Simulation summary

## hexagonal rhenium osmium carbide Re2OsC(10-10) (P-6m2)
r²SCAN results
surface formation energy: 3.73 J/m2